Calculated properties

* pristine α-Al2O3(0001), Si atom (bonded to N and 3 C) of intact adsorbed SiMe3(NMe2), θ = 0.73 nm⁻²: HSE06 ΔSCF on r2SCAN+rVV10 geometries (remark: not checked against measurements) chemical shift of the silicon 2p3/2 binding energy relative to Si with one N and 3 C neighbours in N,N-dimethyltrimethylsilylamine vapour 0.36 eV